Calculated properties

compound & space group & case & functional & result \\
\hline
Li$_3$Mg$_2$Zn$_7$In$_3$Se$_2$S$_{13}$ & P1 & phosphorus atom occupying a sulfur lattice site (PS) & r2SCAN, against HSE06's band edges & donor ionisation energy (E$_C$ − E$_D$) 2.37 eV; acceptor CTL w.r.t. VBM 0.60 eV; distance of the deepest charge transition level from the closer band edge 0.60 eV \\
NaInSi2P4 & I-4 & B on Si's site & r2SCAN, against HSE06's band edges & donor ionisation energy (E$_C$ − E$_D$) 0.51 eV; acceptor CTL w.r.t. VBM 1.13 eV; distance of the deepest charge transition level from the closer band edge 0.51 eV \\
wurtzite-derived ZnSiN$_2$ & - & carbon atom occupying a nitrogen lattice site (CN) & r2SCAN, against HSE06's band edges & donor ionisation energy (E$_C$ − E$_D$) 4.03 eV; acceptor CTL w.r.t. VBM 1.86 eV; distance of the deepest charge transition level from the closer band edge 1.86 eV; acceptor-related emission peak energy 2.37 eV; classical carrier capture barrier ΔE$_b$ 2.29 eV \\
Li$_5$MgNbN$_4$ & Pmmn & carbon atom occupying a nitrogen lattice site (CN) & r2SCAN, against HSE06's band edges & donor ionisation energy (E$_C$ − E$_D$) 3.10 eV; acceptor CTL w.r.t. VBM 1.74 eV; distance of the deepest charge transition level from the closer band edge 1.74 eV; acceptor-related emission peak energy 1.60 eV; classical carrier capture barrier ΔE$_b$ 1.09 eV \\
Si3(BO3)4 & I-43d & interstitial Cu & r2SCAN, against HSE06's band edges & donor ionisation energy (E$_C$ − E$_D$) 2.38 eV; acceptor CTL w.r.t. VBM 6.13 eV; distance of the deepest charge transition level from the closer band edge 2.38 eV \\
GeS$_2$ & I2$_1$3 & phosphorus atom occupying a sulfur lattice site (PS) & r2SCAN+rVV10, against HSE06's band edges & donor ionisation energy (E$_C$ − E$_D$) 2.50 eV; acceptor CTL w.r.t. VBM 2.18 eV; distance of the deepest charge transition level from the closer band edge 1.56 eV; acceptor-related emission peak energy 1.81 eV; classical carrier capture barrier ΔE$_b$ 2.21 eV \\
scheelite-type HfSiO$_4$ & - & copper interstitial (Cu$_\text{i}$) & r2SCAN, against HSE06's band edges & donor ionisation energy (E$_C$ − E$_D$) 1.04 eV; acceptor CTL w.r.t. VBM 5.76 eV; distance of the deepest charge transition level from the closer band edge 2.36 eV \\
olivine-type BeAl$_2$O$_4$ & - & sodium interstitial (Na$_\text{i}$) & r2SCAN, against HSE06's band edges & donor ionisation energy (E$_C$ − E$_D$) 1.14 eV; distance of the deepest charge transition level from the closer band edge 1.14 eV \\